DFT results

At the DFT-PBEsol level, tetragonal barium calcium tungsten oxide in I4/m (-4.5% biaxial strain in (110), no Poisson relaxation) (remark: doubtful) shows a hole effective mass (harmonic mean over directions) of 2.593 m_0.
According to PBE+D3(BJ), tetragonal SnPbO2 in P4mm (under uniaxial strain of +1% in the [001] direction) (remark: doubtful) has a hole effective mass (harmonic mean over directions) of 2.145 m_0.
According to DFT (LDA), monoclinic MoSnO5 in P21/m ((001) biaxial strain, ε = +0.8%) (remark: doubtful) has a hole effective mass (harmonic mean over directions) of 3.239 m_0.
According to DFT-r2SCAN, hexagonal CuRb5Se3 in P-62m ((11-20) biaxial strain, ε = +3%) (remark: doubtful) has a hole effective mass (harmonic mean over directions) of 3.093 m_0.